First-principles data

| compound | system | method | remark | solution energy (taking up bixbyite Lu2O3 and giving off monoclinic HfO2) [eV per Lu] |
|---|---|---|---|---|
| M-phase (P21/c) HfO2 (-111) film with 6 layers of metal ions and vacuum on both sides | lutetium doping in the second cation plane, 2 Lu in place of Hf plus 1 O vacancy per 44 Å², bare surfaces | one-shot HSE06 on r2SCAN+rVV10 orbitals and geometries | not checked against measurements | 0.540 |